Simulation summary

cubic Sc$_{2}$O$_{3}$, hydrogen interstitial defect, charge -1, atom: O with 4 Sc at 2.03 to 2.14 Å, 2.3 Å from the defect / r2SCAN ΔSCF (remark: such values missed their lab check) / core-level O 1s binding-energy shift (relative to the perfect crystal) -0.36 eV / initial-state part of the O 1s shift (relative to the perfect crystal) -0.34 eV / final-state (screening) part of the O 1s shift (relative to the perfect crystal) -0.02 eV
monoclinic HfO2(010) between TiN(001) electrodes with 3.7 more O per nm², O atom (bonded to 1 H at 0.97 Å, 1 Ti at 2.05 Å and 1 Hf at 2.06 Å; bonded to the added H; 2.0 Å into the monoclinic HfO2(010) from the electrode's outer plane) at interstitial H (2.2 Å into the monoclinic HfO2(010) from the electrode's outer plane) in a stack / LAK ΔSCF on r2SCAN geometries (remark: atoms' shifts narrowly missed their lab check; one small model of the interface; the shift's zero is unsure by a few tenths of an eV) / core-level O 1s binding-energy shift (relative to the mean line 3 to 5.5 Å from the metal in the monoclinic HfO2(010) without the defect) 1.19 eV
beta-Ga$_{2}$O$_{3}$, substitutional rhodium impurity at the gallium site, charge 0, on the Ga site with 6 O at 1.94 to 2.07 Å, atom: O with 3 Ga at 1.87 to 2.08 Å and 1 Rh at 2.02 Å, 2.0 Å from the defect / PBEsol ΔSCF on r2SCAN geometries (remark: such values missed their lab check) / core-level O 1s binding-energy shift (relative to the same site in the perfect crystal) 0.17 eV / core-level O 1s binding-energy shift (relative to the mean over O's sites in the perfect crystal) 0.28 eV
m-HfO$_{2}$(001) on a-SiO$_{2}$, O atom (bonded to 2 Si at 1.62 to 1.64 Å with an angle of 135°; 5.5 Å from the defect's centre; 3.7 Å into the amorphous SiO2 from the interface) at an O vacancy (charge -1; spin moment 1 μB; 0.5 Å into the monoclinic HfO2 from the interface) in a stack / PBEsol ΔSCF on HSE06 geometries (remark: atoms' shifts narrowly missed their lab check; one small model of the interface; the mean of any spin-split line) / core-level O 1s binding-energy shift (relative to the same atom without the defect) -0.52 eV
amorphous SiO$_{2}$ bearing 4.1 silicon-bound CH$_{3}$ groups per square nanometer, O atom (in C5H10O2; bonded to C, and to Si of the surface) of reacted tBuCOOH (turned into C6H13O2 (with CH3 from the slab, on Si)), coverage 0.69 per nm² / PBEsol ΔSCF on r2SCAN+rVV10 geometries (remark: not checked against measurements; one small patch, and a learned potential made the glass; other products may be lower) / core-level O 1s binding-energy shift (relative to O bonded to C in gaseous tBuCOOH) -1.07 eV
amorphous InGaZnO4 (cooled at 3 K/ps), O atom (neighbours Ga at 1.87 Å (which has 4 O), Zn at 1.97 Å (4 O), Zn at 2.00 Å (4 O), In at 2.20 Å (6 O)), defect-free, quenched sample 7 / HSE06 ΔSCF on r2SCAN geometries (remark: not checked against measurements; a learned potential made the glass) / core-level O 1s binding-energy shift (relative to its element's mean in the defect-free film) 0.32 eV
bare (100) face of TiN, O atom (bonded to C, and to Ti of the surface) of intact adsorbed EtCOOH, coverage 0.86 per nm² / r2SCAN ΔSCF on r2SCAN+rVV10 geometries (remark: not checked against measurements; at best metastable, as a reacted form is lower) / core-level O 1s binding-energy shift (relative to O bonded to C in gaseous EtCOOH, after adding the adsorbate-free surface's work function) -2.60 eV / initial-state part of the O 1s shift (relative to O bonded to C in gaseous EtCOOH, after adding the adsorbate-free surface's work function) 0.63 eV / final-state (screening) part of the O 1s shift (relative to O bonded to C in gaseous EtCOOH, after adding the adsorbate-free surface's work function) -3.23 eV
amorphous multicomponent oxide with In, Ga and Zn cations in a mole ratio of 5:1:3, O atom (of a hydroxyl; neighbours Zn at 2.03 Å (which has 4 O), In at 2.36 Å (6 O), In at 2.39 Å (6 O); H at 0.969 Å; 0.97 Å from the defect) at interstitial H (charge +1; as a hydroxyl; nearest metals Zn at 2.4 Å, In at 2.7 Å, Ga at 2.8 Å, In at 2.8 Å and Zn at 3.0 Å) / r2SCAN ΔSCF (remark: a learned potential made the glass; without the cell's charged background, about 0.2 eV higher per unit of positive charge) / core-level O 1s binding-energy shift (relative to its element's mean in the defect-free film) 1.69 eV
HfO$_{2}$-on-germanium system with (001) substrate orientation, O atom (bonded to 4 Hf at 2.07 to 2.28 Å; 4.4 Å into the amorphous HfO2 from the interface) in a stack / HSE06 ΔSCF (remark: atoms' shifts narrowly missed their lab check; one small model of the interface) / core-level O 1s binding-energy shift (relative to the mean line inside the amorphous HfO2) 0.27 eV
hydroxylated (0001) surface of α-Al$_{2}$O$_{3}$ with a bridging OH density of 15.3 nm⁻², O atom (in a molecule with no bond to the surface; bonded to C; accepting 3 H bonds from O) of intact adsorbed hexafluoroacetylacetone (enol), coverage 0.73 per nm² / HSE06 ΔSCF on r2SCAN+rVV10 geometries (remark: not checked against measurements; at best metastable, as a reacted form is lower; less sure, as electrons probably drifted into a level that the hole pulls down; a charge-transfer final state, so the main line may lie higher) / core-level O 1s binding-energy shift (relative to O bonded to C in gaseous Hhfac) -1.43 eV
amorphous Al$_{2}$O$_{3}$ sandwiched between Mo(110) electrodes with 6.2 additional O atoms/nm², O atom (bonded to 2 Al at 1.69 to 1.72 Å with an angle of 141°; 2.5 Å from the defect's centre; 2.6 Å into the amorphous Al2O3 from the electrode's outer plane) at a Mo vacancy (0.3 Å outside the electrode's outer plane) in a stack / LAK ΔSCF on r2SCAN geometries (remark: atoms' shifts narrowly missed their lab check; one small model of the interface; the stack has a lower, rebuilt form) / core-level O 1s binding-energy shift (relative to the same atom without the defect) -0.67 eV
amorphous multicomponent oxide with In, Ga and Zn cations in a mole ratio of 2:2:1, O atom (of a hydroxyl; neighbours Ga at 1.90 Å (which has 4 O), In at 2.26 Å (5 O); H at 0.975 Å; 0.97 Å from the defect) at interstitial H (charge -1; as a hydroxyl; nearest metals Ga at 2.3 Å, Ga at 2.8 Å, In at 2.9 Å, Zn at 2.9 Å and In at 3.3 Å) / LAK ΔSCF on r2SCAN geometries (remark: a learned potential made the glass; metals trap two of the electrons, and in HSE06 such forms are almost never as stable as charge +1; includes a lasting rearrangement of the glass; without the cell's charged background, about 0.2 eV higher per unit of positive charge) / core-level O 1s binding-energy shift (relative to its element's mean in the defect-free film) 1.11 eV
amorphous multicomponent oxide with In, Ga and Zn cations in a mole ratio of 3:1:1, O atom (neighbours Ga at 1.81 Å (which has 4 O), In at 2.07 Å (5 O), In at 2.14 Å (6 O)), defect-free, quenched sample 2 / LAK ΔSCF on r2SCAN geometries (remark: not checked against measurements; a learned potential made the glass) / core-level O 1s binding-energy shift (relative to its element's mean in the defect-free film) 0.39 eV
amorphous SiO$_{2}$ with an orthorhombic Hf$_{0.5}$Zr$_{0.5}$O$_{2}$(100) overlayer, O atom (bonded to 3 Si at 1.80 to 1.86 Å; 4.7 Å from the defect's centre; 4.7 Å into the amorphous SiO2 from the interface) at an O vacancy (charge +2; 4.6 Å into the amorphous SiO2 from the interface) in a stack / r2SCAN ΔSCF on HSE06 geometries (remark: atoms' shifts narrowly missed their lab check; one small model of the interface; the alloy is an ordered stand-in; atoms move off their sites; includes this model's interface dipole; not converged with the cell's size) / core-level O 1s binding-energy shift (relative to the mean line inside the orthorhombic Hf0.5Zr0.5O2 without the defect) 4.46 eV
Ru(0001), with a quarter layer of O in hcp hollows (2×2), O atom (in C5CrO5; bonded to C, and to Ru of the surface; one of 2 alike) of reacted Cr(CO)6 (split into C5CrO5 (on Ru) and CO (on Ru)), coverage 0.99 per nm² / r2SCAN ΔSCF on r2SCAN+rVV10 geometries (remark: not checked against measurements; other products may be lower) / core-level O 1s binding-energy shift (relative to O bonded to C in gaseous Cr(CO)6, after adding the adsorbate-free surface's work function) -3.44 eV / initial-state part of the O 1s shift (relative to O bonded to C in gaseous Cr(CO)6, after adding the adsorbate-free surface's work function) -0.43 eV / final-state (screening) part of the O 1s shift (relative to O bonded to C in gaseous Cr(CO)6, after adding the adsorbate-free surface's work function) -3.01 eV
nitrided GeO2 on Ge(001), O atom (bonded to 2 Ge at 1.76 to 1.79 Å with an angle of 126°; 0.3 Å into the Ge from the interface) in a stack / PBEsol ΔSCF on HSE06 geometries (remark: atoms' shifts narrowly missed their lab check; one small model of the interface; includes this model's interface dipole) / core-level O 1s binding-energy shift (relative to the mean line inside the amorphous GeO2) -0.64 eV / initial-state part of the O 1s shift (relative to the mean line inside the amorphous GeO2) 0.08 eV / final-state (screening) part of the O 1s shift (relative to the mean line inside the amorphous GeO2) -0.72 eV